DFT results

Compound & Space group & Theory & Remark & Static ε_r \\
\hline
SrCuSF & P4/nmm & r2SCAN & - & 12.5 \\
Ga₄Al₂O₉ & P3̄c1 & r2SCAN & - & 12.7 \\
NiScON & P4/mmm & r2SCAN and PBEsol+U & - & 26.6 \\
inverse spinel magnesium indium oxide & P4₁22 & r2SCAN & - & 10.2 \\
Ca2SnO4 & Imma & r2SCAN & - & 9.4 \\
RbNdW2O8 & C2/c & r2SCAN & - & 11.7 \\
PdIrF₆ & R3̄ & r2SCAN and HSE06 & - & 5.3 \\
half-Heusler ScNiBi & - & r2SCAN & - & 23.7 \\
Ba₃AgUS₆ & R3̄c & r2SCAN+rVV10 and PBEsol+U & - & 15.3 \\
KBi(SO₄)Cl₂ & P2₁2₁2₁ & r2SCAN & - & 11.7 \\
Lu₂CdSe₄ & Fd3̄m & r2SCAN and r2SCAN+rVV10 & - & 13.2 \\
Ba₂NbWO₆ & Fm3̄m & r2SCAN+U and HSE06 & - & 24.2 \\
Sr₂Ga₂O₅ & Pbca & r2SCAN & - & 11.2 \\
Zn₂GaPN₄ & I4̄ & r2SCAN & - & 10.0 \\
Ag2SnSiS4 & Pmn21 & r2SCAN & - & 16.2 \\
Zr₂Ni₂InSb & I4̄2d & r2SCAN & - & 26.6 \\
Bi₂SnSe₄ & R3̄m & r2SCAN and r2SCAN+rVV10 & - & 103.0 \\
La2ScTiS6 & P21/c & r2SCAN and HSE06 & - & 21.7 \\
MnGa2O4 & Fd-3m & PBEsol+U & - & 11.1 \\
Hg2P3Cl & C2/c & r2SCAN & - & 18.6 \\
Na₂In₂SiS₆ & Cc & r2SCAN & - & 7.6 \\
AgIr(SO4)2 & C2/m & r2SCAN & has imaginary modes & 7.2 \\
MgMnS2 & R3m & r2SCAN and HSE06 & - & 6.9 \\
Na₂CuF₄ & P2₁/c & r2SCAN and HSE06 & - & 5.7 \\